Calculated properties

According to HSE (32% exact exchange), Se in Al39Ga9N48 at −2% strain has an energy over the unstrained binaries of 48 meV per cation. At the HSE (32% exact exchange) level, an impurity atom of oxygen in the Al₃₄Ga₁₄N₄₈ lattice shows an energy over the unstrained binaries of 9 meV per cation. At the HSE (32% exact exchange) level, silicon in +1.5%-strained Al₄₆Ga₂N₄₈ shows an energy over the unstrained binaries of 3 meV per cation. At the HSE (32% exact exchange) level, tin in −1%-strained Al₄₂Ga₆N₄₈ shows an energy over the unstrained binaries of 18 meV per cation. According to HSE (32% exact exchange), silicon in −1.5%-strained Al₄₃Ga₅N₄₈ has an energy over the unstrained binaries of 30 meV per cation. At the HSE (32% exact exchange) level, germanium in −2%-strained Al₃₅Ga₁₂B₁N₄₈ shows an energy over the unstrained binaries of 85 meV per cation. At the HSE (32% exact exchange) level, Sn in Al30Ga18N48 at +1% strain shows an energy over the unstrained binaries of 7 meV per cation. At the HSE (32% exact exchange) level, carbon in −2%-strained Al₁₇Ga₂₉B₂N₄₈ shows an energy over the unstrained binaries of 122 meV per cation. According to HSE (32% exact exchange), silicon in +1%-strained Al₃₅Ga₁₀B₃N₄₈ has an energy over the unstrained binaries of 114 meV per cation.